First-principles data

Q: What does LDA give for Pb3SnOs4V4Li4 [P-43m] (remark: doubtful: it includes the strain energy of another functional's geometry)?
A: The formation energy from the elements is 0.06 eV/atom.

Q: What does r2SCAN+D3(BJ) give for ZrCl4 [P2/c]?
A: The formation energy from the elements is -2.14 eV/atom.
In experiments on ZrCl4 (P2/c), the formation enthalpy is -980.52 kJ/mol (polycrystal, 298.15 K, chlorination calorimetry).

Q: What does PBEsol give for Ga6Cu2AsP3Te4 [Fmm2]?
A: The formation energy from the elements is -0.27 eV/atom.

Q: What does r2SCAN+D4 give for Bi2Sb4SeTe8 [C2/m] (remark: doubtful: it includes the strain energy of another functional's geometry)?
A: The formation energy from the elements is -0.20 eV/atom.

Q: What does r²SCAN give for Al5N2PSb2 [Imm2]?
A: The formation energy from the elements is -0.50 eV/atom.

Task: estimate the PET-OMat-S (machine-learned potential) result for V3Ti5C2N2 [Cm].
Answer: formation energy from the elements -0.92 eV/atom

Task: estimate the r²SCAN result for Ni2CoB [P1] (remark: doubtful: the cells may differ in a second way, such as a distortion that only some of them made, so their differences needn't come from the stated change).
Answer: formation energy from the elements -0.15 eV/atom

Task: estimate the vdW-DF-C09 result for ordered Ta0.5Nb0.5W0.5Mo0.5 [P4mm] (remark: doubtful: it includes the strain energy of another functional's geometry).
Answer: formation energy from the elements -0.12 eV/atom

Task: estimate the PBEsol result for CsRb3Ca2H8 [Amm2].
Answer: formation energy from the elements -0.36 eV/atom

Task: estimate the vdW-DF3-opt2 result for NbCa2N3 [C2/c] (remark: doubtful: it includes the strain energy of another functional's geometry).
Answer: formation energy from the elements -1.40 eV/atom

Task: estimate the PBEsol result for Ru7Ti5 [P-3m1].
Answer: formation energy from the elements -0.26 eV/atom

Q: What does r2SCAN+SOC give for ordered GaP0.4Sb0.6 [Imm2] (remark: doubtful: it includes the strain energy of another functional's geometry)?
A: The formation energy from the elements is -0.30 eV/atom.